Simulation summary

We ran r2SCAN+rVV10 on Ba$_6$AsTe$_2$I$_3$ (C2/m) and found that its tellurium 5s occupation number per atom is 1.8, its centre of gravity of the occupied Te 5s states with respect to the Fermi energy is -11.80 eV, its tellurium 5p occupation number per atom is 5.4, its centre of gravity of the occupied Te 5p states with respect to the Fermi energy is -3.56 eV, its iodine 5p occupation number per atom is 5.7 and its centre of gravity of the occupied I 5p states with respect to the Fermi energy is -5.53 eV.
We ran DFT-r2SCAN on NdSe$_2$ (P4/nmm) and found that its neodymium 5d occupation number per atom is 1.9, its selenium 4p occupation number per atom is 4.5 and its centre of gravity of the occupied Se 4p states with respect to the Fermi energy is -3.16 eV.
We ran DFT-r2SCAN on tetragonal CePdAl$_3$ and found that its cerium 5d occupation number per atom is 2.3, its centre of gravity of the occupied Ce 5d states with respect to the Fermi energy is -2.01 eV, its cerium 4f occupation number per atom is 1.1, its centre of gravity of the occupied Ce 4f states with respect to the Fermi energy is -0.31 eV, its palladium 4d occupation number per atom is 9.3 and its centre of gravity of the occupied Pd 4d states with respect to the Fermi energy is -3.79 eV.
We ran DFT-r2SCAN on CaZn$_3$Ga$_2$ (C2/m) and found that its zinc 3d occupation number per atom is 10, its centre of gravity of the occupied Zn 3d states with respect to the Fermi energy is -7.62 eV, its gallium 4s occupation number per atom is 1.5, its centre of gravity of the occupied Ga 4s states with respect to the Fermi energy is -6.56 eV, its gallium 4p occupation number per atom is 3.4 and its centre of gravity of the occupied Ga 4p states with respect to the Fermi energy is -2.66 eV.